Computed values

With r²SCAN+rVV10, we obtain for Br incorporated on the S sublattice (Br_S) (site 2 of 3) in wurtzite-stannite Cu2CdGeS4 (12.5% Br) (remark: doubtful) a total spin moment m_s of the cell of 0.958 Bohr magnetons. With optB88-vdW, we obtain for Cu substituting for Mg in MgZnO2 [P-4m2] (1 in 8) a total spin moment m_s of the cell of 1 Bohr magnetons and a largest local magnetic moment (spin contribution) of 0.554 Bohr magnetons. Calculations on Bi incorporated on the Mo sublattice (Bi_Mo) (next to 4 S and 2 Se) in a sheet of Mo1 S1 Se1 (12.5% Bi) with r2SCAN (remark: doubtful: the moment doesn't fit the electron count, so bands are partly filled on this k-mesh) yield a total spin moment m_s of the cell of 0.778 Bohr magnetons and a largest local magnetic moment (spin contribution) of 0.176 Bohr magnetons. With r2SCAN, we obtain for a neutral Al vacancy (V_Al) (site 2 of 2) in Al4 N6 Sc1 Y1 [#8] (36-atom cell) a total spin moment m_s of the cell of 3 Bohr magnetons and a largest local magnetic moment (spin contribution) of 0.515 Bohr magnetons. Calculations on a neutral Sb vacancy (V_Sb) in Al3 As1 P1 Sb1 [#156] (24-atom cell) with TPSS (remark: doubtful) yield a total spin moment m_s of the cell of 1 Bohr magnetons. Calculations on C substituting for B (site 1 of 2) in GaB2As3 [P3m1] (1 in 8) with r2SCAN (remark: doubtful: the moment doesn't fit the electron count, so bands are partly filled on this k-mesh) yield a total spin moment m_s of the cell of 0.555 Bohr magnetons and a largest local magnetic moment (spin contribution) of 0.137 Bohr magnetons. Calculations on N incorporated on the O sublattice (N_O) (next to 3 Cd and 1 Mg) in Cd1 Mg3 O6 Zn2 [#156] (4.17% N) with LDA yield a total spin moment m_s of the cell of 1 Bohr magnetons and a largest local magnetic moment (spin contribution) of 0.424 Bohr magnetons. With PBEsol, we obtain for a neutral Al vacancy (V_Al) in Al1 Fe1 La2 O6 [#148] (40-atom cell) (remark: doubtful) a total spin moment m_s of the cell of 17 Bohr magnetons.